Simulation summary

[ωB97M-V/SMD//B3LYP-D4] aqueous oxidation of the Si-Si bond of SiH2-SiH2 in the ring SiH2(SiH2)3 (a cluster model of amorphous silicon) by HO2⁻, stepwise oxidative pathway, 1 M etchant, 3 added explicit waters (remark: this method missed its lab check): Eel(product complex) − Eel(separated reactants) = -593.6 kJ mol⁻¹
[ωB97M-V/SMD//B3LYP-D4] aqueous cleavage of the Si-As bond of SiH2(OH)-AsH2 (a cluster model of arsenic-doped silicon) by F⁻, 3 additional explicit H₂O, etchant at 1 mol L⁻¹, associative reaction path (remark: this method missed its lab check): Eel(product complex) − Eel(separated reactants) = -88.8 kJ mol⁻¹